[r2SCAN on r2SCAN+rVV10 geometries] Co(0001) (clean surface), surface Co atom (bonded to 9 Co, and to Cl of the adsorbate; 0.1 Å above the adsorbate-free surface's top heavy atom; one of 5 alike) beside the adsorbed product of the step TiCl4 → TiCl3* + Cl*, at a coverage of 1.19/nm² (remark: the product may have lower forms): Bader effective charge of cobalt in the ground state = 0.12 e, final-state Bader charge of Co, including the core-hole charge = 0.01 e, local spin magnetic moment on Co in the ground state = 1.88 μB, local spin moment ms(Co) with the core hole present = 0.54 μB
[r²SCAN] an extra Co atom in amorphous TeO2, charge 0, mean over cells' lowest sites (remark: a learned potential made the glass): Bader charge of Co = 1.25 e, total magnetization = 3 μB
[r²SCAN] extra Co atom in organosilicate glass (SiCOH) with one methyl group to three Si, charge state q = +1, lowest-energy site per supercell, averaged over supercells (remark: the glass is a bond-switching model): Bader charge of Co = 0.82 e, total magnetization = 2 μB
[r²SCAN] an extra Co atom in hydrogenated amorphous silicon carbonitride (SiCN:H) with 21% H, charge 0, mean over cells (remark: the glass is a bond-switching model; charge or spin leaves the guest in some cells; an electronic state is unsure): Q_Bader(Co) at the saddle point of the migration path = 0.43 e, net spin moment at the migration saddle point = 2 μB, nearest-neighbor distance of Co at the transition state of migration = 1.61 angstrom, saddle-point strain energy of the amorphous network during migration = 0.17 eV
[r²SCAN] ZrC (space group Fm-3m), Co interstitial migration: net Bader charge of the Co atom in the transition state = -0.05 e, Co magnetic moment at the saddle point = 0.91 μB, saddle-point relaxation volume = 16.4 Å³, minimum Co-C distance at the transition state = 1.82 angstrom, minimum Co-Zr distance at the transition state = 2.14 angstrom
[r²SCAN] Ag (space group Fm-3m), vacancy-mediated migration of Co, Ag-site substitutional–vacancy pair, vacancy also on the Ag site: net Bader charge of the Co atom in the transition state = 0.34 e, Co magnetic moment at the saddle point = 2.06 μB, saddle-point relaxation volume = -6.7 Å³, minimum Co-Ag distance at the transition state = 2.60 angstrom
[r²SCAN] interstitial Co in amorphous GeSe, charge state q = 0, lowest-energy site per supercell, averaged over supercells (remark: a learned potential made the glass; an electronic state is unsure): Bader charge of Co = 0.27 e, total magnetization = 1 μB